Calculated properties

Task: estimate the r2SCAN meta-GGA result for PbSnZn2Te4 in P3m1.
Answer: 589 nm reflectivity 34.15 %, index of refraction n for 589 nm light 3.676, imaginary refractive index (589 nm) 0.683, index of refraction n for 193 nm light 1.144 and imaginary refractive index (193 nm) 1.917

Q: What does AM05 give for Sr10N4SeS3 in P1 (-1% biaxial strain in the (010) plane)?
A: The calculated band gap is 0.82 eV.

Q: What does DFT (PBEsol) give for Ir2Co3PtAl2 in Pmmm (-1% biaxial strain in the (001) plane)?
A: The density of states N(E) averaged over approximately EF ± 0.2 eV is 1.153 states/eV per atom, the spin polarisation in the vicinity of the Fermi level is -28.91 %, the largest local magnetic moment (spin contribution) is 1.487 Bohr magnetons, the energy relative to the unstrained structure is 1.967 meV atom⁻¹ and the half-trace of the in-plane stress tensor (compression negative) is -2.707 GPa.

Task: estimate the DD-PBE0 result for PbCa3S4 in Cmmm.
Answer: calculated minimum direct band gap 3.465 eV

Task: estimate the r2SCAN meta-GGA result for Lu4CO3 in Cmmm (-4.5% biaxial strain in the (001) plane).
Answer: density of states N(E) averaged over approximately EF ± 0.2 eV 0.228 states/eV per atom and half-trace of the in-plane stress tensor (compression negative) -18.71 GPa

Q: What does B1WC give for PbTi3O7 in P21/m?
A: The calculated minimum direct band gap is 3.605 eV.

As measured, unstrained Mn3Ge (D0_22, I4/mmm) has a saturation moment per atom of 0.23 μB (298 K, composition Mn3.4Ge).
Task: estimate the LAK result for D019 Mn3Ge (+0.75% uniaxial strain along [0001]).
Answer: total magnetic moment per atom 2.69 Bohr magnetons per atom

Task: estimate the TASK result for UH2O4 in Cmce (+3% biaxial strain in the (100) plane) (remark: doubtful).
Answer: directional harmonic mean hole mass ⟨1/mh*⟩⁻¹ 2.076 mₑ

Q: What does HISS give for Ir3Ge in Pm-3m (on the lattice of Ni3Ge)?
A: The C44 is 482.0 GPa, the Voigt-Reuss-Hill Poisson ratio ν_VRH is 0.364, the vL (polycrystal) is 7.476 km s⁻¹, the speed of sound (shear waves, polycrystal) is 3.455 km s⁻¹ and the Debye temperature derived from elastic moduli is 524.2 K.

Q: What does DFT (PBEsol) give for Sr3TiGeO7 in I4mm (remark: without LO-TO splitting)?
A: The highest optical phonon frequency at Γ is 689 cm-1.

Q: What does HSEsol give for Na2ThP2 in P-3m1 (remark: without LO-TO splitting)?
A: The highest optical phonon frequency at Γ is 274 cm-1.

Q: What does PET-OMat-S (machine-learned potential) give for AgPb2As3 in Cc?
A: The bulk modulus B0 is 41 GPa.